When an O atom (neighbours Ga at 1.85 Å (which has 4 O), Ga at 1.89 Å (3 O), Zn at 2.01 Å (4 O); 2.94 Å from the defect) at an O vacancy (charge +1; the missing O was bonded to 1 In and 2 Ga; nearest metals Ga at 1.7 Å, In at 1.8 Å, Ga at 2.5 Å, Zn at 3.4 Å and In at 3.4 Å) in underdense amorphous InGaZnO4 of density 5.53 g/cm³ is calculated with r2SCAN meta-GGA (remark: a learned potential made the glass; this form is never the stable one in HSE06), the integrated s spin density within the atom's PAW sphere is 0.010 electrons and the spin-up minus spin-down p occupancy of the atom's PAW sphere is 0.059 electrons.